barium lead fluoride (BaPb2F6) [Pnma] by PET-MAD corrected by r²SCAN+U, by classical dynamics (remark: an upper limit) → log₁₀ F tracer diffusivity (or upper bound) in the defect-free crystal at 800 K from MD with a DFT-corrected potential -7.61 cm²/s, log F-ion conductivity (or upper bound) of the defect-free crystal at 800 K -2.67 log₁₀ of S/cm
lithium chromium oxide (Li2Cr2O7) [Pnma] by r²SCAN+rVV10 → magnetization M 0.00 μ_B/atom
CrB-type CaSi [Cmcm] by r2SCAN → bulk modulus K 57 GPa
yttrium copper silicide (YCuSi) [P63/mmc] by r2SCAN → average vacancy-set energy 2.11 eV
strontium calcium tin telluride (SrCa2SnTe4) [Cm] by r2SCAN → magnetization M 0.00 μ_B/atom
intermetallic TiPtGa [P63/mmc] by r2SCAN → density ρ 11.33 g cm⁻³, energy above the lowest-energy combination of other phases 17 meV per atom, atomization energy per atom 5.29 eV per atom, density of states at the Fermi energy 0.43 per eV per atom
TlHf3V8O24 [P1] by HSE06 → calculated bandgap energy 2.08 eV
Ag2CuPSe4 [I-4], (112) surface by r²SCAN+rVV10 → E_surf 0.49 J m⁻²
Mn10B4AsP [I422] by r2SCAN → magnetization M 1.34 μ_B/atom
gallium vanadium oxide (GaVO3) [P63/mmc] by r²SCAN+U (remark: the magnetic order is undecided) → largest atomic magnetic moment 1.62 Bohr magnetons, magnetization 0.45 T, lowest energy among non-FM spin configurations, referenced to FM 0.0 meV per magnetic atom
Al3Si7C8N2 [P-4m2] by r2SCAN → density ρ 3.16 g cm⁻³, energy above the lowest-energy combination of other phases 72 meV per atom, atomization energy per atom 6.18 eV per atom, density of states at the Fermi energy 0.06 per eV per atom
rhodium sulfide (Rh3S8) [R-3] by r2SCAN → bulk modulus K 108 GPa
KBiSe2 [Fd-3m] by r²SCAN+rVV10 → ΔHf -0.91 eV per atom
ordered Rb0.5Na1.5Lu2HfO6 [C2/m] by r2SCAN → atomic volume 15.8 Å3/atom
AgIn2GaTe3Se2 [P1] by r²SCAN+rVV10 → density ρ 5.75 g cm⁻³, energy above the lowest-energy combination of other phases 26 meV per atom, atomization energy per atom 3.17 eV per atom
MoZn4In8Sn3P15O [Pm], (102) surface by r2SCAN → E_surf 0.76 J m⁻²